DFT results

InAlTe3 in C2/m | BEEF-vdW | formation energy: -0.3 eV/atom
Zr₄ZnInN₂ in P6̄m2, no. 187 | SevenNet-0 (machine-learned potential) | formation energy: -1.0 eV/atom
IrPtSi in F4̄3m, no. 216 | PBEsol | formation energy: -0.7 eV/atom
V5Pt in C2/m | r2SCAN+SOC | formation energy: -0.3 eV/atom
VNbWC₃ in I4mm, no. 107 | PET-MAD-S 1.6 (machine-learned potential) | formation energy: -0.3 eV/atom
TiCuCoAl in F4̄3m, no. 216 | SCAN (remark: doubtful: a missing or small moment may come from starting with too little spin, or none) | formation energy: -0.5 eV/atom
HgInCl in F4̄3m, no. 216 | HSE06 | formation energy: -0.5 eV/atom
MgScCuAg₃ in R3m, no. 160 | LDA (remark: doubtful: it includes the strain energy of another functional's geometry) | formation energy: -0.1 eV/atom